{"formula": "Li2TeO4", "sg": "No. 91", "xc": "r²SCAN", "modulus of elasticity in shear [GPa]": 46, "Young's modulus [GPa]": 115}